[HSE06 hybrid DFT] α-quartz silica, Pd substituting for Si (Pd_Si): distance from the Pd atom to its nearest neighbour, O (charge +1) = 1.82 Å, displacement of the Pd atom from the lattice site (charge +1) = 0.15 Å, distance from the Pd atom to its nearest neighbour, O (charge 0) = 1.86 Å, displacement of the Pd atom from the lattice site (charge 0) = 0.23 Å, distance from the Pd atom to its nearest neighbour, O (charge -1) = 1.91 Å, displacement of the Pd atom from the lattice site (charge -1) = 0.56 Å
[HSE06 hybrid DFT] monoclinic zirconium dioxide (space group P21/c), Pd substituting for Zr (Pd_Zr): distance from the Pd atom to its nearest neighbour, O (charge -3) = 2.08 Å, displacement of the Pd atom from the lattice site (charge -3) = 0.78 Å, distance from the Pd atom to its nearest neighbour, O (charge -4) = 1.96 Å, displacement of the Pd atom from the lattice site (charge -4) = 1.26 Å